r2SCAN+U run on F6 Ga1 Na1 Ni1 (P42nm) finished: electron effective mass mn* (density of states) = 21 m₀, effective density of states in the conduction band at 300 K = 2.5e+21 cm^-3, energy separation to the next conduction band of the same spin = 0.00 eV, density of states effective mass of holes = 27 m₀, Nv at 300 K = 3.6e+21 cm^-3, VB1–VB2 splitting in the spin channel of the VBM = 0.00 eV
r2SCAN run on Cd1 Cs1 La1 O3 (P21/m) finished: electron effective mass mn* (density of states) = 0.64 m₀, effective density of states in the conduction band at 300 K = 1.3e+19 cm^-3, energy of the next conduction band above the lowest one = 1.31 eV, effective mass of holes = 5.2 m₀, density of states effective mass of holes = 13 m₀, Nv at 300 K = 1.2e+21 cm^-3
r2SCAN+U+rVV10 run on Br6 Np1 Rb1 V1 (P-31c) finished: electron effective mass mn* (density of states) = 18 m₀, effective density of states in the conduction band at 300 K = 2e+21 cm^-3, energy separation to the next conduction band of the same spin = 0.00 eV, density of states effective mass of holes = 14 m₀, Nv at 300 K = 1.3e+21 cm^-3, VB1–VB2 splitting in the spin channel of the VBM = 0.00 eV
r2SCAN+rVV10 run on MgBr2·2H2O (C2/m) finished: electron effective mass mn* (density of states) = 0.35 m₀, effective density of states in the conduction band at 300 K = 5.2e+18 cm^-3, energy of the next conduction band above the lowest one = 1.64 eV, effective mass of holes = 1.5 m₀, density of states effective mass of holes = 4.0 m₀, Nv at 300 K = 2e+20 cm^-3
r2SCAN run on In1 O4 P1 (C2221) finished: electron effective mass mn* (density of states) = 0.50 m₀, effective density of states in the conduction band at 300 K = 8.8e+18 cm^-3, energy of the next conduction band above the lowest one = 1.90 eV, effective mass of holes = 6.0 m₀, density of states effective mass of holes = 8.5 m₀, Nv at 300 K = 6.2e+20 cm^-3
r2SCAN+U+rVV10 run on Cl10 Cs4 Mn3 (I4/mmm) finished: electron effective mass mn* (density of states) = 1.6 m₀, effective density of states in the conduction band at 300 K = 4.9e+19 cm^-3, energy separation to the next conduction band of the same spin = 0.01 eV, effective mass of holes = 5.7 m₀, density of states effective mass of holes = 4.8 m₀, Nv at 300 K = 2.7e+20 cm^-3
r2SCAN+rVV10 run on As1 Ba1 Bi1 Cd1 Sr1 (Cmc21) finished: electron effective mass mn* (density of states) = 0.12 m₀, effective density of states in the conduction band at 300 K = 1e+18 cm^-3, energy of the next conduction band above the lowest one = 0.79 eV, effective mass of holes = 0.36 m₀, density of states effective mass of holes = 0.54 m₀, Nv at 300 K = 9.9e+18 cm^-3
r2SCAN+rVV10 run on C2H4BrN3 (P21/c) finished: electron effective mass mn* (density of states) = 9.5 m₀, effective density of states in the conduction band at 300 K = 7.3e+20 cm^-3, energy of the next conduction band above the lowest one = 0.00 eV, effective mass of holes = 18 m₀, density of states effective mass of holes = 18 m₀, Nv at 300 K = 2e+21 cm^-3
r2SCAN run on O11 Te4 Tm2 (C2/c) finished: electron effective mass mn* (density of states) = 5.7 m₀, effective density of states in the conduction band at 300 K = 3.4e+20 cm^-3, energy of the next conduction band above the lowest one = 0.00 eV, effective mass of holes = 2.5 m₀, density of states effective mass of holes = 3.0 m₀, Nv at 300 K = 1.3e+20 cm^-3
r2SCAN+rVV10 run on Cr1 Ge1 Te3 (R-3) finished: electron effective mass mn* (density of states) = 0.94 m₀, effective density of states in the conduction band at 300 K = 2.3e+19 cm^-3, energy separation to the next conduction band of the same spin = 0.54 eV, separation between Ec↑ and Ec↓ = 0.17 eV, effective mass of holes = 0.63 m₀, density of states effective mass of holes = 1.8 m₀
r2SCAN+rVV10 run on As5 Au1 Ca8 (I-4) finished: electron effective mass mn* (density of states) = 7.1 m₀, effective density of states in the conduction band at 300 K = 4.8e+20 cm^-3, energy of the next conduction band above the lowest one = 0.17 eV, effective mass of holes = 1.3 m₀, density of states effective mass of holes = 3.0 m₀, Nv at 300 K = 1.3e+20 cm^-3
r2SCAN run on rhombohedral DyOF finished: electron effective mass mn* (density of states) = 5.1 m₀, effective density of states in the conduction band at 300 K = 2.9e+20 cm^-3, energy of the next conduction band above the lowest one = 1.63 eV, effective mass of holes = 2.8 m₀, density of states effective mass of holes = 8.4 m₀, Nv at 300 K = 6.1e+20 cm^-3
r2SCAN run on KBa4Sb3O12 (Im-3m) finished: electron effective mass mn* (density of states) = 0.42 m₀, effective density of states in the conduction band at 300 K = 6.8e+18 cm^-3, energy of the next conduction band above the lowest one = 2.43 eV, effective mass of holes = 2.4 m₀, density of states effective mass of holes = 7.6 m₀, Nv at 300 K = 5.3e+20 cm^-3
r2SCAN+rVV10 run on C6H12F6O8S4Sr (C2/c) finished: electron effective mass mn* (density of states) = 9.3 m₀, effective density of states in the conduction band at 300 K = 7.2e+20 cm^-3, energy of the next conduction band above the lowest one = 0.00 eV, effective mass of holes = 38 m₀, density of states effective mass of holes = 14 m₀, Nv at 300 K = 1.4e+21 cm^-3
r2SCAN+rVV10 run on Cl6 Cs1 Ru1 Sr1 (P312) finished: electron effective mass mn* (density of states) = 15 m₀, effective density of states in the conduction band at 300 K = 1.5e+21 cm^-3, energy separation to the next conduction band of the same spin = 1.25 eV, effective mass of holes = 25 m₀, density of states effective mass of holes = 17 m₀, Nv at 300 K = 1.8e+21 cm^-3
r2SCAN+rVV10 run on RbAgCl2 (Cmcm) finished: electron effective mass mn* (density of states) = 0.42 m₀, effective density of states in the conduction band at 300 K = 6.7e+18 cm^-3, energy of the next conduction band above the lowest one = 1.94 eV, effective mass of holes = 1.7 m₀, density of states effective mass of holes = 2.3 m₀, Nv at 300 K = 8.7e+19 cm^-3
r2SCAN run on F4 Ir1 (P212121) finished: electron effective mass mn* (density of states) = 5.9 m₀, effective density of states in the conduction band at 300 K = 3.6e+20 cm^-3, energy separation to the next conduction band of the same spin = 0.00 eV, separation between Ec↑ and Ec↓ = 1.30 eV, effective mass of holes = 16 m₀, density of states effective mass of holes = 15 m₀
r2SCAN run on Ag1 La2 Li1 O2 S2 (P-4m2) finished: electron effective mass mn* (density of states) = 0.45 m₀, effective density of states in the conduction band at 300 K = 7.6e+18 cm^-3, energy of the next conduction band above the lowest one = 0.36 eV, effective mass of holes = 0.94 m₀, density of states effective mass of holes = 1.9 m₀, Nv at 300 K = 6.7e+19 cm^-3
r2SCAN+U+rVV10 run on RbMnBrCl2 (R-3m) finished: electron effective mass mn* (density of states) = 3.6 m₀, effective density of states in the conduction band at 300 K = 1.7e+20 cm^-3, energy separation to the next conduction band of the same spin = 0.00 eV, effective mass of holes = 4.6 m₀, density of states effective mass of holes = 9.7 m₀, Nv at 300 K = 7.6e+20 cm^-3
r2SCAN run on Ag1 Au1 F5 (P-1) finished: electron effective mass mn* (density of states) = 6.1 m₀, effective density of states in the conduction band at 300 K = 3.8e+20 cm^-3, energy separation to the next conduction band of the same spin = 1.60 eV, effective mass of holes = 1.3 m₀, density of states effective mass of holes = 3.9 m₀, Nv at 300 K = 1.9e+20 cm^-3
r2SCAN+U run on Br4 Li2 Mn1 (Cmmm) finished: electron effective mass mn* (density of states) = 3.8 m₀, effective density of states in the conduction band at 300 K = 1.9e+20 cm^-3, energy separation to the next conduction band of the same spin = 0.46 eV, effective mass of holes = 1.7 m₀, density of states effective mass of holes = 5.8 m₀, Nv at 300 K = 3.5e+20 cm^-3
r2SCAN run on BaYb2Mo4O16 (C2/c) finished: electron effective mass mn* (density of states) = 21 m₀, effective density of states in the conduction band at 300 K = 2.4e+21 cm^-3, energy separation to the next conduction band of the same spin = 0.00 eV, separation between Ec↑ and Ec↓ = 2.77 eV, effective mass of holes = 6.9 m₀, density of states effective mass of holes = 6.1 m₀
r2SCAN+rVV10 run on C5H5BrCuIN2 (P21/c) finished: electron effective mass mn* (density of states) = 3.5 m₀, effective density of states in the conduction band at 300 K = 1.6e+20 cm^-3, energy of the next conduction band above the lowest one = 0.00 eV, effective mass of holes = 1.8 m₀, density of states effective mass of holes = 5.5 m₀, Nv at 300 K = 3.3e+20 cm^-3
r2SCAN run on Ca10Al3Ti4Ta3Si10O50 (P-1) finished: electron effective mass mn* (density of states) = 2.9 m₀, effective density of states in the conduction band at 300 K = 1.2e+20 cm^-3, energy of the next conduction band above the lowest one = 0.02 eV, effective mass of holes = 7.6 m₀, density of states effective mass of holes = 7.7 m₀, Nv at 300 K = 5.4e+20 cm^-3
r2SCAN+rVV10 run on NaBeInCl4 (P21/m) finished: electron effective mass mn* (density of states) = 0.93 m₀, effective density of states in the conduction band at 300 K = 2.2e+19 cm^-3, energy of the next conduction band above the lowest one = 0.56 eV, effective mass of holes = 1.1 m₀, density of states effective mass of holes = 1.9 m₀, Nv at 300 K = 6.5e+19 cm^-3
r2SCAN run on Li8 O6 Pt1 (R-3) finished: electron effective mass mn* (density of states) = 7.4 m₀, effective density of states in the conduction band at 300 K = 5.1e+20 cm^-3, energy of the next conduction band above the lowest one = 0.21 eV, effective mass of holes = 2.8 m₀, density of states effective mass of holes = 6.5 m₀, Nv at 300 K = 4.2e+20 cm^-3
r2SCAN run on Na2 O2 Ra2 S4 U1 (P-1) finished: electron effective mass mn* (density of states) = 24 m₀, effective density of states in the conduction band at 300 K = 2.9e+21 cm^-3, energy of the next conduction band above the lowest one = 0.23 eV, effective mass of holes = 3.8 m₀, density of states effective mass of holes = 4.9 m₀, Nv at 300 K = 2.8e+20 cm^-3
r2SCAN run on Ag3 F6 Mg1 (P21/c) finished: electron effective mass mn* (density of states) = 13 m₀, effective density of states in the conduction band at 300 K = 1.2e+21 cm^-3, energy separation to the next conduction band of the same spin = 0.00 eV, separation between Ec↑ and Ec↓ = 1.92 eV, effective mass of holes = 15 m₀, density of states effective mass of holes = 12 m₀
r2SCAN run on Ga3 Ge2 O14 Sr3 Ta1 (P321) finished: electron effective mass mn* (density of states) = 0.47 m₀, effective density of states in the conduction band at 300 K = 8.1e+18 cm^-3, energy of the next conduction band above the lowest one = 0.87 eV, effective mass of holes = 5.0 m₀, density of states effective mass of holes = 10 m₀, Nv at 300 K = 8.1e+20 cm^-3
r2SCAN run on K3 S6 Ti1 Y2 (C2/m) finished: electron effective mass mn* (density of states) = 3.5 m₀, effective density of states in the conduction band at 300 K = 1.7e+20 cm^-3, energy separation to the next conduction band of the same spin = 0.03 eV, effective mass of holes = 12 m₀, density of states effective mass of holes = 14 m₀, Nv at 300 K = 1.3e+21 cm^-3
r2SCAN+U run on Cr2 Hg1 O4 (Fd-3m) finished: electron effective mass mn* (density of states) = 0.19 m₀, effective density of states in the conduction band at 300 K = 2.1e+18 cm^-3, energy separation to the next conduction band of the same spin = 1.88 eV, separation between Ec↑ and Ec↓ = 0.41 eV, effective mass of holes = 5.5 m₀, density of states effective mass of holes = 17 m₀
r2SCAN run on Ge1 Li2 Mn1 Se4 (Pmn21) finished: electron effective mass mn* (density of states) = 2.3 m₀, effective density of states in the conduction band at 300 K = 8.9e+19 cm^-3, energy separation to the next conduction band of the same spin = 0.00 eV, effective mass of holes = 2.2 m₀, density of states effective mass of holes = 2.5 m₀, Nv at 300 K = 9.7e+19 cm^-3